Calculations on the uncharged aqueous species [Ru(HO2)2(OH)2(H2O)2] (octahedral, triplet, ligand bound by 2 O, protonated at O ×2; ligand, in any protonation state: peroxide) with B3LYP-D4/C-PCM with no outer waters yield an interatomic distance from Ru to the ligand's O donor atom of 1.929 Å, a Ru–OH bond length of 1.947 Å, a length of the shortest Ru–OH₂ bond of 2.161 Å and a longest Ru–O(H2O) bond of 2.166 Å.